DD-PBE0 predicts that the F_O defect in amorphous Ga₂O₃ (at an O site originally bonded to Ga at 1.84 Å, Ga at 1.84 Å, Ga at 1.91 Å) (remark: a learned potential made the glass; not checked against measurements; one site in one model; one of its charges may have a lower form; may include the glass's own relaxation; the ion has left its site, so it's more like an interstitial near a neutral vacancy; includes a lasting rearrangement of the glass) has a (−/+) transition level below the conduction band of 0.61 eV.
BEEF-vdW on rev-vdW-DF2 geometries predicts that an ordered monolayer of the thiol C18H38S (R-SH → RS* + H*, R = octadecyl, H* on a surface anion) on bare tetragonal SrTiO3(001), TiO2-ended (4.95 molecules per nm², 3 per cell) (remark: this kind of calculation missed its lab check; such changes were mostly too negative; protons moved, so the layer isn't quite the equation's product) has a ΔΦ (vacuum level shift, no band bending) of -0.22 eV.
r2SCAN+rVV10 gives a loss peak (mostly the symmetric C-H stretch of CH3 bonded to Ga) in the infrared difference spectrum (after less before, reacting groups only, field normal to the surface, 20 cm-1 line width) of the step AlMe2* → AlMe* + Me* (earlier: AlMe3 monomer dissociates at its bond to Me) on a-InGaZnO₄, bare surface (1.2 nm² cell) (remark: not checked against measurements; one small patch, and a learned potential made the glass; the product may have lower forms) an IR intensity loss per cell (equivalent single line of the same peak height) of 1.5 km/mol.
r2SCAN ΔSCF on r2SCAN+rVV10 geometries predicts that a C atom (in C4H13N2OSn; bonded to 3 H and N; one of 4 alike) of the adsorbed product of the step O-Sn(NMe2)3* + H2O → O-Sn(NMe2)2(OH)* + HNMe2 (earlier: Sn(NMe2)4 binds at O-H and loses NMe2 as HNMe2) on hydroxyl-covered monoclinic HfO₂(1̄11) with OH densities of 2.3 nm⁻² (terminal) and 2.3 nm⁻² (bridging) (coverage 0.76 per nm²) (remark: not checked against measurements; the product may have lower forms) has a C 1s BE shift vs. C bonded to 3 H and N in Sn(NMe2)4(g) of -0.13 eV, an initial-state C 1s binding-energy shift vs. C bound to 3 H and N in gas-phase TDMASn of 0.60 eV and a final-state (screening) part of the C 1s shift relative to C bonded to 3 H and N in gaseous Sn(NMe2)4 of -0.73 eV.
rev-vdW-DF2 predicts that the reaction AlH(CH3)2F* → AlH(CH3)2* + F* on Al/Ru-terminated RuAl(110) (remark: this method missed its lab check; the barrier may be too low, as DFT didn't follow the whole path) has a forward barrier E_a,fwd, referenced to the adsorbed reactant of 0.77 eV.
HSE06 ΔSCF on r2SCAN+rVV10 geometries predicts that a C atom (bonded to H and 2 C) of intact adsorbed acetylacetone (enol) on fluorinated anatase TiO2(101), with 5.2 terminal F and 5.2 bridging F per nm² (coverage 0.86 per nm²) (remark: its lab check passed, but had no case like this; a bond of the surface opens) has a C 1s BE (vs. E_vac of the adsorbate-free surface, one-point calibration to experiment) of 291.47 eV.
r2SCAN on HSE06 geometries gives Ga on Si's site next to Sn on Si's site in α-quartz SiO2 [P3221] (charge 0, spin 1/2, about C1 symmetry, nucleus: O with 1 Si at 1.59 Å and 1 Ga at 1.75 Å, 2.78 Å from the atom with the most spin) (remark: in a test radical the isotropic part was over 25% off the all-electron value) a Fermi contact hyperfine coupling a_iso of ¹⁷O of -3.18 MHz and a ¹⁷O dipolar hyperfine coupling T (A∥ = a_iso + 2T) of -7.89 MHz.
HSE gives interstitial O near the interface of amorphous Al2O3 on amorphous InGaZn4O7 (0.7 Å into the amorphous Al2O3 from interface 1, bonded to 1 Al + 3 Zn at charge +1, bonded to 1 Al + 1 Ga + 1 Zn at charge -2) (remark: one site in one model; a metastable level; the defect moves or rebonds away from this site; not converged with the cell's size; this method missed its lab check) a 0/-1 trap level above the valence band edge of amorphous InGaZn₄O₇ of 1.47 eV, a CTL (0/-1) depth below the a-InGaZn₄O₇ CBM of 1.01 eV, a 0/-1 trap level above the valence band edge of amorphous Al₂O₃ of 1.36 eV and a CTL (0/-1) depth below the a-Al₂O₃ CBM of 4.08 eV.
r2SCAN+rVV10//rev-vdW-DF2 gives TiCl₄(ads) on C54-TiSi₂(111) (Si-term., 17.6 H/nm² preadsorbed) (1.36 nm² cell) (remark: the same calculation in rev-vdW-DF2 missed its lab check on clean surfaces; the surface itself rearranges; the layer has a lower arrangement that the search missed; the search may have missed a lower arrangement of the layer; may include a further rebuilding of the surface) an adsorption energy (negative values indicate binding) of -0.45 eV.
r2SCAN+rVV10 predicts that a surface N atom (bonded to 3 Al, and to C of the adsorbate; 0.1 Å below the adsorbate-free surface's top heavy atom) beside intact adsorbed CoCp(CO)2 on bare AlN (101̄0) substrate (coverage 1.08 per nm²) has a shortest N–Al bond of 1.91 angstrom, a longest N-Al bond distance of 1.94 angstrom and a r(N_surf–C_ads) of 1.37 angstrom.
r2SCAN+rVV10 gives magnesium-doped Hf₀.₅Zr₀.₅O₂ in the polar Pca2_1 phase, Mg on 6.25% of cation sites with compensating V_O on 3.12% of O sites (clamped to the polar phase's (001) plane at +2% biaxial strain, in its own lowest orientation, one quasi-random Hf15Zr15Mg2O62 cell) (remark: not checked against measurements) a shortest edge length of the pseudo-cubic unit cell of 4.988 angstrom, a median of the three pseudocubic lattice parameters of 5.146 angstrom and a max(a_pc, b_pc, c_pc) of 5.324 angstrom.
G0W0@ωB97X-D3(BJ)//ωB97X-D3(BJ) gives gaseous HfF4(PH3) (name: tetrafluoro(phosphine)hafnium) (remark: not checked against measurements) a binding energy of occupied level 7 counted down from the HOMO, degenerate levels counted once of 15.9 eV, a binding energy of occupied level 8 counted down from the HOMO, degenerate levels counted once of 22.5 eV, a binding energy of occupied level 9 counted down from the HOMO, degenerate levels counted once of 35.5 eV and a binding energy of occupied level 10 counted down from the HOMO, degenerate levels counted once of 36.2 eV.
harmonic transition-state theory on RPBE//rev-vdW-DF2 predicts that decomposition of adsorbed IrO(CH₂CHCHCH₂) to adsorbed IrO and adsorbed CH₂CHCHCH₂ on the Ir(100) surface (remark: the surface itself rearranges; only an estimate, as no saddle converged) has a log₁₀ of the forward rate constant k_f (s⁻¹) at 200 °C of -0.3, a log₁₀ of the forward rate constant k_f (s⁻¹) at 300 °C of 1.8, a log₁₀ of the forward rate constant k_f (s⁻¹) at 400 °C of 3.4 and a log10 of the backward rate constant in site⁻¹ s⁻¹ at 300 °C and unit coverages of -9.9.
r2SCAN+rVV10 predicts that a shorted capacitor of polar (Pca21) Hf0.5Zr0.5O2 (001) between N-ended HfN(111) electrodes (8 cation planes thick, ordered alloy, rock-salt HfN strained to fit the film, abrupt single-domain model, polarization counted from cubic fluorite) (remark: this method missed its lab check; the electrode is strained by up to 5.3%; an electrode reconstructed; sensitive to spin; includes any change in the interface's bonding) has a ΔΦ_B for electrons (P away from electrode − P toward electrode) of 0.75 eV and an effective electrode screening length (λ_eff) of 0.071 angstrom.
optB88-vdW//rev-vdW-DF2 predicts that the elementary step MoOF₄* → MoOF₃* + F* on Si-covered Mo(110) with 10.7 preadsorbed Si atoms per nm² (1.12 nm² cell) (remark: the same calculation in rev-vdW-DF2 missed its lab check on clean surfaces' barriers; it binds differently on the clean surface) has a transition-state destabilisation relative to the clean surface, both energies referenced to the gas (positive = less stable) of 2.65 eV.
optB88-vdW//rev-vdW-DF2 gives CH₃OH* dissociation to CH₂OH* and H* on the Ru(0001) surface at a Cp precoverage of 1.9 nm⁻² (1.59 nm² cell) (remark: the same calculation in rev-vdW-DF2 missed its lab check on clean surfaces' barriers) a forward barrier E_a,fwd, referenced to the adsorbed reactant of 0.80 eV and a reverse reaction barrier with respect to separately adsorbed products of 0.88 eV.
HSE06 on r2SCAN geometries predicts that an W atom inserted into amorphous GeS₂ (charge +1, Fermi level at mid-gap, mean over cells' lowest sites) (remark: not checked against measurements; a learned potential made the glass; charge or spin leaves the guest in some cells; the guest binds to a flaw of the glass in some cells; an electronic state is unsure) has an E_sol vs. isolated W atom of -7.81 eV.
harmonic transition-state theory on rev-vdW-DF2 predicts that the bimolecular surface reaction of Al(CH₃)₃F and WF₅ adsorbates to Al(CH₃)₂F and W(CH₃)F₅ adsorbates on the (110) face of tungsten (remark: this method missed its lab check on barriers; a pose with a barely broken bond is lower; a lower path, on which other bonds change too, may exist; the path's real top is probably higher; a lower minimum lies just before the saddle; only an estimate, as no saddle converged; further bonds break past the saddle) has a log10(k_f/s⁻¹) at 200 °C, per site at unit coverages of 5.4, a log10(k_f/s⁻¹) at 300 °C, per site at unit coverages of 6.7 and a log10(k_f/s⁻¹) at 400 °C, per site at unit coverages of 7.7.
r2SCAN+rVV10 gives a surface Cu atom (bonded to 8 Cu, and to C of the adsorbate; 0.1 Å above the adsorbate-free surface's top heavy atom; one of 4 alike) beside intact adsorbed Mo(CO)6 on pristine Cu(100) (coverage 0.99 per nm²) (remark: at best metastable, as a reacted form is lower) a shortest Cu–Cu bond of 2.52 angstrom, a longest Cu–Cu bond length of 2.56 angstrom and a r(Cu_surf–C_ads) of 2.03 angstrom.
TASK predicts that a vacancy on the Si site near the Al₂O₃-on-4H-SiC(0001) interface (4.0 Å into the 4H-SiC from interface 2, the C face, (000-1), of 4H-SiC against Al2O3, at a site bonded to 4 C) (remark: one site in one model; the defect moves or rebonds away from this site; includes a wider rearrangement of the stack; involves a charge that breaks a bond of the interface's own; the same calculation in HSE06 missed its lab check) has a U_eff = E(q+1) + E(q−1) − 2E(q) at q = +1 of -0.01 eV.
LAK on r2SCAN geometries gives an H on metal at interstitial H (charge -1) in amorphous form of In₂O₃ (remark: such values missed their lab check, which had only other elements; a learned potential made the glass; some sites aren't minima in HSE06; some sites include a lasting rearrangement of the glass; most sites probably have a lower form) a ²H quadrupole coupling e²qQ/h (C_Q), average magnitude over 28 sites of 0.051 MHz, a min abs(C_Q) for ²H over 28 sites of 0.020 MHz, an upper end of the range of ²H C_Q magnitudes at 28 sites of 0.087 MHz, a 1σ dispersion in the magnitude of C_Q (e²qQ/h) for ²H over 28 sites of 0.017 MHz, an average of abs(C_Q) for hydrogen-2 over the 3 sites where it is bound to 1 In of 0.047 MHz and an average of abs(C_Q) for hydrogen-2 over the 22 sites where it is bound to 2 In of 0.054 MHz.
(RPA+rSE)@PBEsol//r2SCAN+rVV10 gives the reaction O(surface) + 2 HCl(g) → 2 Cl(surface) + H2O(g) on α-Al₂O₃(11̄02) (initially bare) after replacement of 4.1 O/nm² with 2 Cl per O (1.22 nm² cell) (remark: not checked against measurements; a rebuilt layer, which a real surface needn't reach) a coverage-averaged reaction energy, 0 → this coverage of -1.00 eV.
r²SCAN predicts that an In atom (bonded to 5 O; to 6 O without the defect; 2.01 Å from the defect) at an O vacancy (charge 0; the missing O was bonded to 3 In; nearest metals In at 1.7 Å, In at 1.9 Å, In at 2.0 Å, In at 3.6 Å and Zn at 3.7 Å) in a-InGaZnO (In:Ga:Zn = 3:1:1) (remark: not checked against measurements; a learned potential made the glass; with the core hole its sign may differ) has an initial-state ΔBE(In 1s) vs. the In mean in the defect-free film of 0.80 eV and an In 1s binding energy shift in the initial-state approximation, relative to the same atom without the defect of 0.48 eV.
rev-vdW-DF2 gives an isolated Au adatom on monolayer-H-covered diamond(111), one H bonded to each top C atom (remark: the same calculation in r2SCAN+rVV10 missed its lab check on barriers; a barrier under about 0.01 eV isn't resolved) an activation energy for adatom hopping along the easiest direction of 0.007 eV.